Computed values

Ru at the Σ5(001) twist GB in fcc Cu, solute in place of Cu, solute density per area 1.56 nm⁻² by r2SCAN meta-GGA (remark: the functionals differ on the solute's moment) => magnetic moment of the Ru solute 1.00 Bohr magnetons